First-principles data

At the DFT-r2SCAN level, Re3SnAs6 (space group R-3m) shows an electronic permittivity of 23.78.
According to DFT-r2SCAN, Tl2Pb(SeO4)2 (space group R-3m) has an electronic permittivity of 4.01.
At the DFT-r2SCAN level, rhombohedral LiCN<sub>2</sub>H (space group R3) shows an electronic permittivity of 2.94, a lowest optical vibration at Γ of 123 cm⁻¹ and a highest vibration at Γ, with the longitudinal shift of 3441 cm⁻¹.
According to DFT-r2SCAN, Rb6ZnTe4 (space group P63mc) has an electronic permittivity of 3.97.
At the DFT-r2SCAN level, orthorhombic VBa<sub>2</sub>N<sub>3</sub> (space group Cmce) shows an electronic permittivity of 6.46.
At the DFT-r2SCAN level, orthorhombic PtNa<sub>2</sub>Se<sub>2</sub> (space group Cmc2<sub>1</sub>) shows an electronic permittivity of 6.59, a lowest optical vibration at Γ of 21 cm⁻¹ and a highest vibration at Γ, with the longitudinal shift of 234 cm⁻¹.
According to DFT-r2SCAN, LuCuTe2 (space group P2/m) has an electronic permittivity of 10.90.
At the PBE+U level, R-phase FeBiO<sub>3</sub> shows an electronic permittivity of 8.05, a lowest optical vibration at Γ of 79 cm⁻¹ and a highest vibration at Γ, with the longitudinal shift of 595 cm⁻¹.
At the DFT-r2SCAN level, rhombohedral SnBaRb<sub>2</sub>F<sub>6</sub> (space group R3) shows an electronic permittivity of 2.42, a lowest optical vibration at Γ of 76 cm⁻¹, a highest vibration at Γ, with the longitudinal shift of 409 cm⁻¹ and a mean frequency of the polar vibrations of 122 cm⁻¹.
According to DFT-HSE06, cubic SnZnCa (space group F-43m) has an electronic permittivity of 15.59, a lowest optical vibration at Γ of 118 cm⁻¹ and a highest vibration at Γ, with the longitudinal shift of 212 cm⁻¹.
According to DFT-r2SCAN, tetragonal La<sub>3</sub>O<sub>4</sub>Br (space group P4/mmm) has an electronic permittivity of 4.08, a lowest optical vibration at Γ of 30 cm⁻¹, a highest vibration at Γ, with the longitudinal shift of 552 cm⁻¹ and a mean frequency of the polar vibrations of 38 cm⁻¹.
At the DFT-r2SCAN level, triclinic ZrHfO<sub>4</sub> (space group P-1) shows an electronic permittivity of 4.70, a lowest optical vibration at Γ of 109 cm⁻¹, a highest vibration at Γ, with the longitudinal shift of 805 cm⁻¹, a mean frequency of the polar vibrations of 305 cm⁻¹ and an ions' part of the static permittivity of 14.1.
According to DFT-r2SCAN, orthorhombic ScLiS<sub>2</sub> (space group Cmmm) has an electronic permittivity of 6.89, a lowest optical vibration of 90 cm⁻¹, a highest vibration at Γ, with the longitudinal shift of 438 cm⁻¹, a largest principal refractive index of 2.66 and a largest principal Born charge of Sc of 5.04 e.
According to DFT-r2SCAN, Ca2CuAlC2 (space group Ibam) has an electronic permittivity of 12.66.
At the DFT-r2SCAN level, rhombohedral TlCsO<sub>2</sub> (space group R-3m) shows an electronic permittivity of 5.11, a lowest optical vibration at Γ of 52 cm⁻¹, a highest vibration at Γ, with the longitudinal shift of 412 cm⁻¹ and a mean frequency of the polar vibrations of 172 cm⁻¹.
According to DFT-r2SCAN, orthorhombic Zr<sub>3</sub>Ca<sub>5</sub>F<sub>22</sub> (space group P2<sub>1</sub>2<sub>1</sub>2) has an electronic permittivity of 2.47, a lowest optical vibration at Γ of 59 cm⁻¹, a highest vibration at Γ, with the longitudinal shift of 605 cm⁻¹ and a mean frequency of the polar vibrations of 129 cm⁻¹.